Computed values

r2SCAN meta-GGA gives wurtzite MgTe an electron effective mass of 0.19 mₑ.
r²SCAN+rVV10 gives C10CdMn2O10 [P-1, triclinic] (remark: doubtful) an electron effective mass of 3.52 mₑ.
r²SCAN+D3(BJ) predicts that LaClAt2 [R3m, rhombohedral] (remark: doubtful) has an electron effective mass of 1.10 mₑ.
rSCAN predicts that Cs4Ge2Cl4IBr3 [Amm2, orthorhombic] has an electron effective mass of 0.29 mₑ.
SCAN+rVV10 gives P [R-3m, rhombohedral] (at 4 GPa) an electron effective mass of 0.26 mₑ. Experiment gives P (black phosphorus, Cmce) at ambient pressure an electron mass of 0.38 m_e (single crystal, cyclotron mass, field perpendicular to ab plane, 10.4 meV, cyclotron resonance).
r2SCAN meta-GGA predicts that α-SnS (+0.8% biaxial strain in the (001) plane) has an electron effective mass of 0.27 mₑ. Measurements on unstrained SnS (Pnma) find an electron mass of 0.45 m_e (density-of-states, approximate).
r²SCAN+rVV10 gives C9H11NS3 [P1, triclinic] an electron effective mass of 2.85 mₑ.
r2SCAN meta-GGA gives BaPtO3 [P6_3/mmc, hexagonal] an electron effective mass of 0.95 mₑ.
r2SCAN meta-GGA predicts that Be2ZnCd5S8 [C2, monoclinic] has an electron effective mass of 0.21 mₑ.
TASK gives RbZnCoH6 [P312, trigonal] an electron effective mass of 1.06 mₑ.
HSE06 hybrid DFT gives AgAuCdSiSe4 [I-4] an electron effective mass of 0.11 mₑ.
LAK predicts that C30H36Br2N2S4 [P-1, triclinic] has an electron effective mass of 2.06 mₑ.
DFT-LDA predicts that Fr2AsOF5 [I4mm] has an electron effective mass of 0.64 mₑ.
optB88-vdW gives MgCd4S3Se2 [R3m, rhombohedral] an electron effective mass of 0.13 mₑ.
optB88-vdW predicts that BaAu2SiSe4 [I222, orthorhombic] has an electron effective mass of 0.25 mₑ.
mBJ predicts that MgWN2 [P63/mmc] (+2% biaxial strain in the (0001) plane) has an electron effective mass of 0.46 mₑ.
r2SCAN meta-GGA predicts that KAsSn2O6 [Amm2] (at 6 GPa) has an electron effective mass of 0.41 mₑ.
rev-vdW-DF2 predicts that InGaSTe [R3m, rhombohedral] has an electron effective mass of 0.10 mₑ.
TASK gives HfS3 [P21/m] (+1.5% uniaxial strain along [100]) an electron effective mass of 0.62 mₑ.
r²SCAN+rVV10 gives Pb2SeTe [Cm, monoclinic] an electron effective mass of 0.19 mₑ.
r2SCAN meta-GGA gives MgPb2ZnTe4 [R3m, rhombohedral] an electron effective mass of 0.67 mₑ.
rev-vdW-DF2 gives anorpiment (As2S3) [P-1, triclinic] an electron effective mass of 0.61 mₑ.
TASK predicts that Fr3RbCu4 [Pmmm] has an electron effective mass of 0.27 mₑ.
DFT (PBEsol) gives BAlN2 [Pca2_1, orthorhombic] (-3% biaxial strain in the (001) plane) an electron effective mass of 0.50 mₑ.